[r²SCAN] eta-Hf3N2 (R-3m): formation energy per atom = -1.6 eV per atom
[r²SCANh] SnAl2O5 (Cmcm): formation energy per atom = -2.7 eV per atom
[r²SCAN+rVV10] ordered GaSe0.75S0.25 (P63mc): formation energy per atom = -0.7 eV per atom
[r²SCAN+rVV10] Ca4Ti3O10 (Pbca): formation energy per atom = -3.5 eV per atom [experiment: formation enthalpy -5664.7 kJ/mol (298 K)]
[r²SCAN+U] TiCrLaCaO6 (Pc): formation energy per atom = -3.3 eV per atom
[r²SCAN+D4] TeF4 (P212121): formation energy per atom = -2.3 eV per atom [experiment: formation enthalpy -1032.2 kJ/mol (298 K)]
[r²SCAN] OsGa (Pm-3m): formation energy per atom = 0.1 eV per atom
[r²SCAN] W5Nb4 (I4/mmm): formation energy per atom = 0.0 eV per atom
[r²SCAN] Be2Ho2SiO7 (P-421m): formation energy per atom = -3.5 eV per atom
[r²SCAN] Sr2Au (Pnnm): formation energy per atom = -0.6 eV per atom
[r²SCAN] PbMn7O12 (Im-3): formation energy per atom = -2.0 eV per atom
[r²SCAN] SnZnCu2Te2Se2 (C2): formation energy per atom = -0.4 eV per atom
[r²SCAN+U] VY2O5 (C2/c): formation energy per atom = -3.4 eV per atom
[HSE] Cu2CoTeO6 (I212121): formation energy per atom = -1.0 eV per atom
[r²SCAN] SrNaAs (P-62m): formation energy per atom = -1.1 eV per atom
[r²SCAN] Ti3Ge (P63/mmc), nonmagnetic calculation: formation energy per atom = -0.4 eV per atom